Simulation summary

Crystal	Symmetry	Functional	net magnetic moment μ [Bohr magnetons per atom]
NbOBrF2	P21, monoclinic	r²SCAN+rVV10	0.00